Computed values

r2SCAN gives Co7Ti4Ge3Si3 (No. 160) (at a pressure of 4 GPa) a density of electronic states g(E) within roughly 0.4 eV on either side of the Fermi level of 0.709 states/eV per atom.

r2SCAN gives the barium titanium zirconium oxide Ba2TiZrO6 (No. 123) (-1% uniaxial strain parallel to [100]) (remark: doubtful) a hole eff. mass (directional harmonic avg.) of 1.315 mₑ.

PBE predicts that GeZn3O4 (P3m1) has a formation energy per atom of -1.20 eV atom⁻¹.

PET-OMat-S (machine-learned potential) gives the lead iron tin oxide PbFe2SnO6 (No. 123) a bulk modulus B0 of 141 GPa.